Computed values

a dangling bond on an As atom bonded to three Ga, near the HfO2–GaAs(110) interface (0.9 Å into the GaAs from interface 1, its upper (110) face against HfO2) was studied in HSE06 (remark: one site in one model; shallow levels aren't counted), where its charge state with the lowest formation energy at every Fermi level in the GaAs gap equals -1 e.